crystal	space group	method	largest long-lived d-shell local moment in the paramagnetic state [μB]	largest instantaneous d-electron local moment [μB]	quasiparticle mass enhancement factor m*/mb
MoPd4	R-3m	PBEsol+DMFT	0.170	1.802	1.146
Co2 In1 Mg1	P4/mmm	PBEsol+DMFT	0.298	1.376	1.729